Simulation summary

formula & symmetry & method & result \\
\hline
K2PdP2S6 & Pnma & r²SCAN+rVV10 & closest P–S contact distance 1.97 Å; closest Pd–S contact distance 2.35 Å; closest K–S contact distance 3.26 Å \\
Cs2Sc2NpTe6 & #12 & r²SCAN+rVV10 & closest Sc–Te contact distance 2.94 Å; closest Np–Te contact distance 3.04 Å; closest Cs–Te contact distance 3.76 Å \\
Sr3ZnSb2O9 & #164 & r2SCAN & closest Sb–O contact distance 1.93 Å; closest Zn–O contact distance 2.06 Å; closest Sr–O contact distance 2.77 Å \\
Ag2ZnSeBr2 & #36 & r²SCAN+rVV10 & closest Zn–Se contact distance 2.37 Å; closest Zn–Br contact distance 2.49 Å; closest Ag–Se contact distance 2.54 Å \\
VGa2Al8 & #12 & r2SCAN & Al–Al nearest-neighbor distance 2.72 Å; closest Ga–Al contact distance 2.73 Å; closest V–Al contact distance 2.76 Å \\
V2MoAu & #123 & r2SCAN & closest V–Mo contact distance 2.62 Å; closest V–Au contact distance 2.77 Å \\
Y2ScMg & #99 & r2SCAN & closest Sc–Mg contact distance 3.14 Å; closest Y–Mg contact distance 3.34 Å; closest Y–Sc contact distance 3.40 Å \\
TiW2Cr & #216 & r2SCAN & closest Ti–W contact distance 2.69 Å; closest W–Cr contact distance 2.69 Å \\
Ag8Ga3 & #12 & r2SCAN & closest Ag–Ga contact distance 2.71 Å \\
C18H20Ag2N4O6S2 & #2 & r²SCAN+rVV10 & closest Ag–N contact distance 2.17 Å \\
NiPt8Al2 & #12 & r2SCAN & closest Pt–Al contact distance 2.55 Å; closest Ni–Pt contact distance 2.59 Å \\
Au5In4Ge & #1 & r2SCAN & closest Au–Ge contact distance 2.56 Å; closest Au–In contact distance 2.77 Å \\